Simulation summary

Crystal; Case; Method; Remark; Theoretical Eg(Γ) before the molecule arrives [eV]; Theoretical Γ–Γ gap of the periodic cell at the reactant-complex geometry [eV]; Theoretical HOMO–LUMO gap of the transition-state cell at Γ [eV]; Theoretical zone-centre energy gap of the cell at the product geometry [eV]
amorphous Si₃₆N₂₂C₂₈H₅₄ (SiCN:H, [H] = 39 at.%); reaction Si-C + H2O → Si-OH + H-C of one molecule with one Si-C bond, one site chosen for a low-lying product: 1.89 Å bond, attacked Si with 1 H, 1 N and 2 C neighbors, leaving C with 1 H and 3 Si neighbors, angles to the bond 90°, 110° and 146°; r²SCAN+rVV10; the glass is a bond-switching model; 3.94; 3.83; 4.02; 3.85